First-principles data

With transition-state theory on rev-vdW-DF2//r2SCAN+rVV10, we obtain for the reaction C-H* + RuO4 → C-(RuO4·H)* at a full inhibitor layer of HCOOH (bound by HCOOH + OH* → CHO2* + H2O; 1.4 per nm²), less one molecule per cell, on model SiOCH: methylated a-SiO2, 2.8 Si-CH3 nm⁻², 1.4 OH nm⁻² (A = 1.45 nm², P = 10 Pa) (remark: not checked against measurements; one patch of a glass that a learned potential made; the slab may have a lower form; with estimated vibrations) a log10 of the surface reaction rate constant relative to the adsorbed state, k in s⁻¹, T = 250 °C of 0.5.